Simulation summary

According to rev-vdW-DF2, the reaction MoF6* → MoF5* + F* on Mo(110) precovered with 10.7 F per nm² (1.12 nm² cell) (remark: this method missed its lab check on clean surfaces' barriers; the layer rearranges into a higher form than its reference, and a lower one may exist; an adsorbed state may be short-lived; it may split as it lands; the layer has a lower arrangement that the search missed; DFT didn't follow the whole path) has a reverse activation barrier from the separately adsorbed products of 1.52 eV. At the RPBE//rev-vdW-DF2 level, the decomposition of surface-bound HCOOH to surface-bound CHOH and O on Ir(211) with 9.1 coadsorbed CO per nm² (in-plane cell area 1.09 nm²) (remark: the barrier may be too high, as the path starts above the reactants' lowest state) shows a reverse activation barrier from the separately adsorbed products of 0.28 eV, an energy of the transition state relative to the gas-phase reactant of 2.31 eV and an energy of the transition state less that on the clean surface, both relative to the gas of 1.91 eV. According to RPBE//rev-vdW-DF2, the reaction Si2H6* → 2 SiH3* on Si-terminated CoSi2(111) precovered with 1.3 iPr-amd per nm² (1.49 nm² cell, iPr-amd: N,N'-diisopropylacetamidinate) has a reverse activation barrier from the separately adsorbed products of 2.58 eV and an energy of the transition state relative to the gas-phase reactant of 2.34 eV. At the RPBE//rev-vdW-DF2 level, the reaction SiH3CH3* → CH3* + SiH3* on Si-terminated NbSi2(10-12) precovered with 13.7 Si per nm² (1.53 nm² cell) (remark: the surface itself rearranges; the layer rearranges into a higher form than its reference, and a lower one may exist; the layer has a lower arrangement that the search missed) shows a reverse activation barrier from the separately adsorbed products of 2.89 eV. According to RPBE//rev-vdW-DF2, the loss of one O atom from adsorbed CO2 to the Rh(111) surface, leaving CO* and O*, at an oxygen precoverage of 9.9 atoms per nm² (in-plane cell area 1.01 nm²) (remark: the layer rearranges into a higher form than its reference, and a lower one may exist; the search may have missed a lower arrangement of the layer) has a reverse activation barrier from the separately adsorbed products of 1.05 eV. According to RPBE//rev-vdW-DF2, the surface reaction HCOOH* → CHOH* + O* on the (0001) face of ruthenium at an initial methylcyclopentadienyl (MeCp) coverage of 1.9 nm⁻² (in-plane cell area 1.59 nm²) (remark: an adsorbed state may be short-lived) has a reverse activation barrier from the separately adsorbed products of 1.11 eV. According to optB88-vdW//rev-vdW-DF2, decomposition of SiHI2* to SiI2* + H* on Ru/Si-terminated RuSi(110) in the CsCl structure type, preloaded with 14.4 F/nm² (in-plane cell area 0.97 nm²) (remark: the same calculation in rev-vdW-DF2 missed its lab check on clean surfaces' barriers; the surface itself rearranges; the layer rearranges into a lower form than its reference; an adsorbed state may be short-lived; the layer has a lower arrangement that the search missed; the search may have missed a lower arrangement of the layer; may include a further rebuilding of the surface; the layer is metastable; only an estimate, as no saddle converged) has a reverse activation barrier from the separately adsorbed products of 1.07 eV. According to rev-vdW-DF2, cleavage of Si3H8* into SiH3SiHSiH3* + H* on a Mo3Si(110) slab terminated by Si and pre-covered by 3.0 CO per nm² (in-plane cell area 1.35 nm²) (remark: this method missed its lab check on clean surfaces' barriers; an adsorbate has partly split) has a reverse activation barrier from the separately adsorbed products of 0.70 eV. According to RPBE//rev-vdW-DF2, SiF4* → SiF3* + F* on Si-terminated IrSi(011) (b < a < c) with 5.1 Cl nm⁻² preadsorbed (in-plane cell area 1.57 nm²) (remark: the layer rearranges into a higher form than its reference, and a lower one may exist) has a reverse activation barrier from the separately adsorbed products of 1.22 eV, an energy of the transition state relative to the gas-phase reactant of 2.48 eV and an energy of the transition state less that on the clean surface, both relative to the gas of 1.47 eV. According to RPBE//rev-vdW-DF2, cleavage of SiH2I2* into SiHI2* + H* on a tetragonal WSi2(112) slab terminated by Si and pre-covered by 4.8 CH3 per nm² (in-plane cell area 1.24 nm²) (remark: the surface itself rearranges; the layer rearranges into a higher form than its reference, and a lower one may exist) has a reverse activation barrier from the separately adsorbed products of 0.88 eV and an energy of the transition state relative to the gas-phase reactant of 2.27 eV. According to r2SCAN+rVV10//rev-vdW-DF2, the reaction Al(CH3)3* → Al(CH3)2* + CH3* on Al-terminated RuAl(100) precovered with 1.9 chd per nm² (1.61 nm² cell, chd: 1,3-cyclohexadiene) (remark: the same calculation in rev-vdW-DF2 missed its lab check on clean surfaces' barriers; the program warned about an electronic state) has a reverse activation barrier from the separately adsorbed products of 0.75 eV. At the r2SCAN+rVV10//rev-vdW-DF2 level, the reaction H2* → 2 H* on Al-terminated Al3Ti(110) precovered with 21.4 H per nm² (in-plane cell area 1.4 nm²) (remark: the same calculation in rev-vdW-DF2 missed its lab check on clean surfaces' barriers; the surface itself rearranges; the barrier may be too high, as the path starts above the reactants' lowest state; the layer rearranges into a higher form than its reference, and a lower one may exist; DFT didn't follow the whole path) shows a reverse activation barrier from the separately adsorbed products of 1.18 eV. At the optB88-vdW//rev-vdW-DF2 level, the surface reaction AlH(CH3)2_ad → Al(CH3)2_ad + H_ad on Al-terminated Al3Ta(110) in the presence of 17.9 coadsorbed Ta per nm² (in-plane cell area 1.4 nm²) (remark: the same calculation in rev-vdW-DF2 missed its lab check on clean surfaces' barriers) shows a reverse activation barrier from the separately adsorbed products of 0.71 eV, an energy of the transition state relative to the gas-phase reactant of -3.25 eV and an energy of the transition state less that on the clean surface, both relative to the gas of -2.05 eV. According to r2SCAN+rVV10//rev-vdW-DF2, the reaction SiH2I2* → SiHI2* + H* on Si-terminated tetragonal MoSi2(112) precovered with 6.5 Br per nm² (1.24 nm² cell) (remark: the same calculation in rev-vdW-DF2 missed its lab check on clean surfaces' barriers; the surface itself rearranges; the layer rearranges into a higher form than its reference, and a lower one may exist; the layer has a lower arrangement that the search missed) has a reverse activation barrier from the separately adsorbed products of 1.48 eV. According to RPBE//rev-vdW-DF2, the reaction Ni(dmap)2* → Ni(dmap)* + dmap* on Ni/Si-terminated NiSi(111) precovered with 13.0 Si per nm² (1.54 nm² cell, dmap: 1-dimethylamino-2-propoxide) (remark: the surface itself rearranges; the search may have missed a lower arrangement of the layer) has a reverse activation barrier from the separately adsorbed products of 3.54 eV. At the RPBE//rev-vdW-DF2 level, AlH(CH3)2* → Al(CH3)2* + H* on Sc-precovered Al/Sc-terminated Al3Sc(111) (10.3 Sc/nm²) (in-plane cell area 1.16 nm²) (remark: the program warned about an electronic state) shows a reverse activation barrier from the separately adsorbed products of 0.86 eV. At the RPBE//rev-vdW-DF2 level, SiH4* → SiH3* + H* on Si-precovered Co/Si-terminated CoSi(100) (13.7 Si/nm²) (in-plane cell area 1.17 nm²) shows a reverse activation barrier from the separately adsorbed products of 2.10 eV and an energy of the transition state relative to the gas-phase reactant of 1.03 eV.